amorphous indium gallium oxide (In:Ga = 1:1 in atomic ratio) with interstitial oxygen
functional: DD-PBE0
remark: a learned potential made the glass; not checked against measurements; it may sooner change its charge at some sites; a lower hop is often missed
standard deviation over sites of the lowest single-hop barrier (charge -2, the spare oxide ion moves on): 0.32 eV

low-density a-InGaZnO4 (5.53 g/cm³) with interstitial O
functional: HSE06 (relaxed in HSE06)
remark: a learned potential made the glass; not checked against measurements; it may sooner change its charge at most sites; a lower hop is often missed
standard deviation over sites of the lowest single-hop barrier (charge 0, the O-O bond passes to another pair of O): 0.21 eV

V_O defect in amorphous In-Ga-Mg oxide, In/Ga/Mg = 1/1/1
functional: r2SCAN
remark: a learned potential made the glass; not checked against measurements
standard deviation over sites of the lowest single-hop vacancy migration barrier, charge +2: 0.33 eV

interstitial O in amorphous Ga-Zn oxide (Ga:Zn = 5:1)
functional: HSE06 (relaxed in HSE06)
remark: a learned potential made the glass; not checked against measurements; a lower hop is often missed
standard deviation over sites of the lowest single-hop barrier (charge -2, the spare oxide ion moves on): 0.29 eV

amorphous indium silicon oxide (In:Si = 14:1 in atomic ratio) with interstitial hydrogen
functional: HSE06
remark: a learned potential made the glass; not checked against measurements; in r2SCAN it would probably ionise first at some sites
σ of the lowest single-hop Em over sites (H transfer from metal to metal, charge -1): 0.29 eV

interstitial H in amorphous In-La oxide (In:La = 5:1)
functional: HSE06
remark: a learned potential made the glass; not checked against measurements
σ of the lowest one-hop proton barrier to another O over sites, charge +1: 0.31 eV
σ of the lowest single-hop Em over sites (H transfer from metal to metal, charge -1): 0.19 eV